First-principles data

We ran rev-vdW-DF2 on CHCHCHC on the (0001) surface of ruthenium precovered with 3.9 nitrogen atoms per nm² (in-plane cell area 1.02 nm²) (remark: the layer rearranges into a higher form than its reference, and a lower one may exist; the search may have missed a lower arrangement of the layer) and found that its shortest C-Ru distance (adsorbate C, surface Ru) is 1.97 Å, its maximum C-C bond length within the adsorbate is 1.46 Å and its d_max(C-H) within the adsorbate is 1.14 Å.